DFT results

According to HSE06+SOC, p-type transport in La₆WO₁₂ in R-3 (remark: The holes are so heavy that they may hop rather than move in bands, which the calculation assumes) has a Seebeck coefficient at 900 K (doping 1e+18 per cm³) of 848 μV/K, a Seebeck coefficient at 900 K (doping 1e+19 per cm³) of 650 μV/K, a Seebeck coefficient at 900 K (doping 1e+20 per cm³) of 451 μV/K and a Seebeck coefficient at 900 K (doping 1e+21 per cm³) of 251 μV/K. At the r2SCAN+SOC level, CB electrons in Pb₂Ti₃O₈ in C2/m shows a Seebeck coefficient at 900 K (doping 1e+18 per cm³) of -736 μV/K, a Seebeck coefficient at 900 K (doping 1e+19 per cm³) of -538 μV/K, a Seebeck coefficient at 900 K (doping 1e+20 per cm³) of -343 μV/K and a Seebeck coefficient at 900 K (doping 1e+21 per cm³) of -165 μV/K.